Simulation summary

We ran r2SCAN with HSE06's shift on a-Se₀.₈₅Ge₀.₁₅ (remark: a learned potential made the glass) and found that its optical constant n at 1550 nm is 2.572. When a-Ge₀.₄₅Se₀.₂₈S₀.₁₉Ga₀.₀₈ is calculated with r2SCAN with HSE06's shift (remark: a learned potential made the glass), the optical constant n at 1550 nm is 3.555.